First-principles data

oxygen vacancy (V_O) in amorphous indium zinc oxide with In:Zn = 1:3, realization no. 3 of the 153-atom cell, electron chemical potential at the CBM, atomic reference ½O2 | r2SCAN (remark: a learned potential made the glass; not checked against measurements) | E_f at the most stable site (q = +2) 1.54 eV | E_f at the most stable site (q = 0) 2.95 eV
the gas-phase dissociative ionization e⁻ + Hf(SiMe3)Cl3 → HfCl3 + SiMe3⁺ + 2 e⁻ | ωB97M-V//ωB97X-D3(BJ) (remark: not checked against measurements) | thermodynamic energy threshold E_thr at 0 K 8.80 eV
an isolated pair of neutral Al and P atoms, lowest electronic state found, relative to the separate atoms | scalar-relativistic PBE0 (remark: not checked against measurements) | V(r = 0.4 Å) 951.2 eV | V(r = 0.45 Å) 735.7 eV | V(r = 0.5 Å) 548.8 eV | V(r = 0.6 Å) 308.5 eV | V(r = 0.7 Å) 183.4 eV | V(r = 0.8 Å) 115.3 eV
elementary step AlClF* → AlF* + Cl* at the Al/Co-terminated (110) surface of CoAl | r2SCAN+rVV10//rev-vdW-DF2 (remark: this method puts whole depositions too far uphill; the slab's lower magnetic state isn't used) | reaction energy at infinite separation of the adsorbed species -0.35 eV